Simulation summary

compound, space group, method, magnetic moment [μB per atom], observed
Ba2Cu3F10, "C2/m, monoclinic", r²SCAN, 0.2, -
RbCuPuTe3, "Cmcm, orthorhombic", r2SCAN+rVV10, 0.0, -
C8H8CuN10O4, "P2_1/c, monoclinic", r2SCAN+rVV10, 0.0, -
V6CrMn, "Amm2, orthorhombic", r²SCAN, 0.2, -
MnRh14Pt, "P4/mmm, tetragonal", r²SCAN, 0.0, -
LiAc6Si2S14, P3, r2SCAN+rVV10, 0.0, -
BiFeO3, C2/c, r2SCAN+U, 0.0, "BiFeO3 (perovskite): saturation moment per atom = 0.01 μB (in a saturating field, 5 K, weak ferromagnetism of canted antiferromagnet, epitaxial film, SQUID magnetometry)"
Cs2MnP2Se6, "P2_1/c, monoclinic", r2SCAN+rVV10, 0.0, -